{"formula": "Zn16VW7O32", "sg": "C2", "case": "(110)-oriented surface", "xc": "r²SCAN", "surface energy per unit area [J m⁻²]": 0.44}